Simulation summary

Al2 As5 Cu1 Sn2 (#5) | r2SCANh | magnetic moment per atom: 0.0 μB per atom
K1 S6 Ta3 (#189) | r²SCAN | magnetic moment per atom: 0.0 μB per atom
yttrium disilicide (YSi2) (#131) | r²SCAN | magnetic moment per atom: 0.0 μB per atom
Sn3O2F2 (Cmc21) | r²SCAN | magnetic moment per atom: 0.0 μB per atom
Mg3 O5 V2 (#12) | r2SCAN+U | magnetic moment per atom: 0.0 μB per atom
CsSc6Ir6Al2Te2 (P-4m2) | r²SCAN (remark: the magnetic order is undecided) | magnetic moment per atom: 0.0 μB per atom
Ga1 Na1 Si1 (#194) | PBEsol | magnetic moment per atom: 0.0 μB per atom
mercuric telluride (HgTe) (#205) | r2SCAN+rVV10 | magnetic moment per atom: 0.0 μB per atom
Co1 Ir1 (#164) | r²SCAN | magnetic moment per atom: 0.0 μB per atom
F4 O4 Te1 Zn3 (#10) | r2SCAN+rVV10 | magnetic moment per atom: 0.0 μB per atom
Cs16Ag7Bi8GaBr48 (R-3) | HSEsol | magnetic moment per atom: 0.0 μB per atom
B1 Mg1 Pt3 Zn1 (#198) | r²SCAN | magnetic moment per atom: 0.0 μB per atom
Al1 Li1 Si2 Y4 (#140) | PBEsol | magnetic moment per atom: 0.0 μB per atom
As4 Ga2 Ge1 Zn1 (#82) | r²SCAN | magnetic moment per atom: 0.0 μB per atom
silicon carbide (SiC) (#46) | HSE06 | magnetic moment per atom: 0.0 μB per atom
Y2CF2 (P-3m1) | r²SCAN | magnetic moment per atom: 0.0 μB per atom
Sb3 Se3 Te1 (#217) | r2SCAN+rVV10 | magnetic moment per atom: 0.0 μB per atom
Cu16 Hg8 Po1 Si7 Te32 (#8) | HSEsol | magnetic moment per atom: 0.0 μB per atom
La2Th6PaS10 (C2/m) | r²SCAN | magnetic moment per atom: 0.0 μB per atom
Cu1 O3 Ta1 (#167) | r2SCAN+U+rVV10 | magnetic moment per atom: 0.0 μB per atom
Na1 O5 Sc3 (#12) | r2SCAN+rVV10 | magnetic moment per atom: 0.0 μB per atom
TlNbO4 (P2/c) | HSE06 | magnetic moment per atom: 0.0 μB per atom
Hf5 N10 Sc2 Ti2 (#12) | r²SCAN | magnetic moment per atom: 0.0 μB per atom
niobium subcarbide (Nb2C) (#58) | r²SCAN | magnetic moment per atom: 0.0 μB per atom
Al2 C1 Te1 (#122) | r²SCAN | magnetic moment per atom: 0.0 μB per atom
Bi2 La2 Mg3 Ni1 O24 Sr4 Ta4 (#2) | r²SCAN (remark: the magnetic order is undecided) | magnetic moment per atom: 0.1 μB per atom
Ga1 O36 Ti17 (#119) | r²SCAN | magnetic moment per atom: 0.0 μB per atom
La5 Se1 Sn3 (#193) | r2SCAN+rVV10 | magnetic moment per atom: 0.1 μB per atom
SrPd2As2 (I4/mmm) | PBEsol | magnetic moment per atom: 0.0 μB per atom
Cu3 P1 S2 Se2 (#31) | HSE06 | magnetic moment per atom: 0.0 μB per atom
Ag1 Cu2 K1 Na2 P2 (#12) | r²SCAN | magnetic moment per atom: 0.0 μB per atom
Mo16Co15Ga16 (I-43m) | r²SCAN | magnetic moment per atom: 0.0 μB per atom